Calculated properties

Within G0W0@ωB97X-D3(BJ)//ωB97X-D3(BJ), gaseous ZrCl3(NiPr2) (name: trichloro(diisopropylamido)zirconium) (remark: not checked against measurements) is found to have a binding energy of occupied level 13 (counted from the highest, with levels of like energy grouped) of 14.8 eV, a binding energy of occupied level 14 (counted from the highest, with levels of like energy grouped) of 15.4 eV, a binding energy of occupied level 15 (counted from the highest, with levels of like energy grouped) of 16.2 eV, a binding energy of occupied level 16 (counted from the highest, with levels of like energy grouped) of 17.1 eV, a binding energy of occupied level 17 (counted from the highest, with levels of like energy grouped) of 18.6 eV and a binding energy of occupied level 18 (counted from the highest, with levels of like energy grouped) of 20.5 eV.
gaseous RuCpH(CO) (name: carbonyl(cyclopentadienyl)hydridoruthenium) was studied in G0W0@ωB97X-D3(BJ)//ωB97X-D3(BJ) (remark: not checked against measurements), where its binding energy of occupied level 13 (counted from the highest, with levels of like energy grouped) equals 18.5 eV, its binding energy of occupied level 14 (counted from the highest, with levels of like energy grouped) equals 23.1 eV, its binding energy of occupied level 15 (counted from the highest, with levels of like energy grouped) equals 27.4 eV and its binding energy of occupied level 16 (counted from the highest, with levels of like energy grouped) equals 33.8 eV.
gaseous WCl3(OH) (name: trichloro(hydroxo)tungsten) was studied in G0W0@ωB97X-D3(BJ)//ωB97X-D3(BJ) (remark: not checked against measurements), where its binding energy of occupied level 13 (counted from the highest, with levels of like energy grouped) equals 14.3 eV, its binding energy of occupied level 14 (counted from the highest, with levels of like energy grouped) equals 14.3 eV, its binding energy of occupied level 15 (counted from the highest, with levels of like energy grouped) equals 14.5 eV, its binding energy of occupied level 16 (counted from the highest, with levels of like energy grouped) equals 18.2 eV, its binding energy of occupied level 17 (counted from the highest, with levels of like energy grouped) equals 24.9 eV and its binding energy of occupied level 18 (counted from the highest, with levels of like energy grouped) equals 25.2 eV.
gaseous Ta(OEt)3 (name: triethoxotantalum) was studied in G0W0@ωB97X-D3(BJ)//ωB97X-D3(BJ) (remark: not checked against measurements), where its binding energy of occupied level 13 (counted from the highest, with levels of like energy grouped) equals 20.4 eV, its binding energy of occupied level 14 (counted from the highest, with levels of like energy grouped) equals 24.0 eV and its binding energy of occupied level 15 (counted from the highest, with levels of like energy grouped) equals 30.3 eV.
Within G0W0@ωB97X-D3(BJ)//ωB97X-D3(BJ), gaseous CF2ClCF2Cl (name: 1,2-dichlorotetrafluoroethane) is found to have a binding energy of occupied level 13 (counted from the highest, with levels of like energy grouped) of 19.7 eV and a binding energy of occupied level 14 (counted from the highest, with levels of like energy grouped) of 20.0 eV.
Within G0W0@ωB97X-D3(BJ)//ωB97X-D3(BJ), gaseous PhSH (name: benzenethiol) is found to have a binding energy of occupied level 13 (counted from the highest, with levels of like energy grouped) of 20.0 eV.
Within G0W0@ωB97X-D3(BJ)//ωB97X-D3(BJ), gaseous Ti(NHtBu)(OMe)3 (name: (tert-butylamido)trimethoxotitanium) (remark: not checked against measurements) is found to have a binding energy of occupied level 13 (counted from the highest, with levels of like energy grouped) of 14.9 eV, a binding energy of occupied level 14 (counted from the highest, with levels of like energy grouped) of 14.9 eV, a binding energy of occupied level 15 (counted from the highest, with levels of like energy grouped) of 15.2 eV, a binding energy of occupied level 16 (counted from the highest, with levels of like energy grouped) of 15.4 eV, a binding energy of occupied level 17 (counted from the highest, with levels of like energy grouped) of 15.4 eV and a binding energy of occupied level 18 (counted from the highest, with levels of like energy grouped) of 15.9 eV.
Within G0W0@ωB97X-D3(BJ)//ωB97X-D3(BJ), gaseous Ru(cod)(CO)3 (name: tricarbonyl(1,5-cyclooctadiene)ruthenium) (remark: not checked against measurements) is found to have a binding energy of occupied level 13 (counted from the highest, with levels of like energy grouped) of 14.5 eV, a binding energy of occupied level 14 (counted from the highest, with levels of like energy grouped) of 14.9 eV, a binding energy of occupied level 15 (counted from the highest, with levels of like energy grouped) of 14.9 eV, a binding energy of occupied level 16 (counted from the highest, with levels of like energy grouped) of 15.2 eV, a binding energy of occupied level 17 (counted from the highest, with levels of like energy grouped) of 15.3 eV and a binding energy of occupied level 18 (counted from the highest, with levels of like energy grouped) of 15.7 eV.
gaseous HfMe(NMe2) (name: (dimethylamido)(methyl)hafnium) was studied in G0W0@ωB97X-D3(BJ)//ωB97X-D3(BJ) (remark: not checked against measurements; the spin-orbit correction may lower a closed shell slightly too much), where its binding energy of occupied level 13 (counted from the highest, with levels of like energy grouped) equals 23.1 eV and its binding energy of occupied level 14 (counted from the highest, with levels of like energy grouped) equals 27.3 eV.
gaseous FeCp2 (name: bis(cyclopentadienyl)iron) was studied in G0W0@ωB97X-D3(BJ)//ωB97X-D3(BJ) (remark: not checked against measurements), where its binding energy of occupied level 13 (counted from the highest, with levels of like energy grouped) equals 22.4 eV and its binding energy of occupied level 14 (counted from the highest, with levels of like energy grouped) equals 26.9 eV.
gaseous IrO2F2 (name: difluorodioxoiridium) was studied in G0W0@ωB97X-D3(BJ)//ωB97X-D3(BJ) (remark: not checked against measurements), where its binding energy of occupied level 13 (counted from the highest, with levels of like energy grouped) equals 17.8 eV, its binding energy of occupied level 14 (counted from the highest, with levels of like energy grouped) equals 17.9 eV, its binding energy of occupied level 15 (counted from the highest, with levels of like energy grouped) equals 18.4 eV, its binding energy of occupied level 16 (counted from the highest, with levels of like energy grouped) equals 30.7 eV, its binding energy of occupied level 17 (counted from the highest, with levels of like energy grouped) equals 31.6 eV and its binding energy of occupied level 18 (counted from the highest, with levels of like energy grouped) equals 36.6 eV.
Within G0W0@ωB97X-D3(BJ)//ωB97X-D3(BJ), gaseous PtBr2(CO)2 (name: dibromodicarbonylplatinum) (remark: not checked against measurements) is found to have a binding energy of occupied level 13 (counted from the highest, with levels of like energy grouped) of 20.8 eV, a binding energy of occupied level 14 (counted from the highest, with levels of like energy grouped) of 23.5 eV and a binding energy of occupied level 15 (counted from the highest, with levels of like energy grouped) of 36.8 eV.